Simulation summary

* rhombohedral Al3NiTi2 (R-3m): GGA-PBEsol formation energy -0.48 eV/atom
* rhombohedral In3IrO (R-3c): SevenNet-0 (machine-learned potential) formation energy -0.27 eV/atom
* rhombohedral S3Se4Sn3Zn4 (R3m): vdW-DF-cx (remark: doubtful: it includes the strain energy of another functional's geometry) formation energy -0.48 eV/atom
* orthorhombic Cu2MgO3 (Cmmm): HSE (remark: doubtful: it includes the strain energy of another functional's geometry) formation energy -0.98 eV/atom
* rhombohedral BIn4NP4 (R3m): N12 formation energy 0.15 eV/atom
* monoclinic Ag5Pt (C2/m): GGA-PBEsol formation energy 0.00 eV/atom
* Cd2Hg3S2Se3 (Cm): r²SCAN formation energy -0.43 eV/atom
* orthorhombic Al5GaPd3Ru3 (Cmm2): MS-PBEl (remark: doubtful: it includes the strain energy of another functional's geometry) formation energy -0.88 eV/atom